r²SCAN run on beta-Si3N4 (P63/m), Y on Si's site (remark: this charge state isn't settled) finished: distance from the Y atom to its nearest neighbour, N (charge +2) = 2.21 Å, displacement of the Y atom from the lattice site (charge +2) = 2.23 Å, distance from the Y atom to its nearest neighbour, N (charge +1) = 2.20 Å, displacement of the Y atom from the lattice site (charge +1) = 2.12 Å
DD-RSH-CAM run on InAl7N8 (Cm), Y on Al's site, an ordered alloy, on the 2a site with 4 N neighbours at a mean 1.91 Å finished: distance from the Y atom to its nearest neighbour, N (charge +1) = 2.17 Å, displacement of the Y atom from the lattice site (charge +1) = 0.09 Å, distance from the Y atom to its nearest neighbour, N (charge 0) = 2.16 Å, displacement of the Y atom from the lattice site (charge 0) = 0.04 Å
HSE06 run on monoclinic Al7BN8 (Cm), yttrium-on-aluminum substitution (Y_Al), ordered-alloy cell, site 4b, N coordination number 4, mean interatomic distance to these N atoms 1.90 Å finished: distance from the Y atom to its nearest neighbour, N (charge -2) = 2.17 Å, displacement of the Y atom from the lattice site (charge -2) = 0.13 Å